With DFT-PBEsol, we obtain for Nb-site Ta (Ta_Nb) in W4Nb (R-3m, no. 166) (Ta doping level: 25%) an average DOS within approximately ±0.4 eV of the Fermi level of 0.427 states/eV per atom.
Calculations on SnZnCo2 (P4/mmm, no. 123) with DFT-PBE yield a net magnetization of 0.11 μB/atom.